DFT results

Formula & Theory & Stretched O-C bond length in the TS geometry (bond breaking) [Å] & Imaginary frequency of the transition state (magnitude, rigid slab) [cm-1] & q$_{Bader}$(ads) at the TS [e] & ΔZPE‡ (forward) [eV] \\
\hline
cyclo[CH(O)CHCHCHCH]* → C5H5* + O* on the Rh(100) surface & rev-vdW-DF2 & 2.01 & 376 & -0.76 & -0.10 \\